Calculations on the reaction Mg-O + NH3 → Mg-NH2 + H-O of one molecule with one Mg-O bond in a-CaMgSi2O6 (at one 1.99 Å bond picked as typical, with the attacked Mg bonded to 5 O, and the leaving O to 1 Si, 1 Mg and 1 Ca at angles of 101° and 114° to the bond, with the molecule beside it, before it reacts) with r2SCAN+rVV10 (remark: a learned potential made the glass; other bonds change too) yield an attacked-Mg Bader charge of 1.69 e, a Bader charge on the leaving O atom of -1.61 e, an AIM charge on the nitrogen atom from the reactant molecule of -1.25 e and a transferred-H Bader charge of 0.41 e.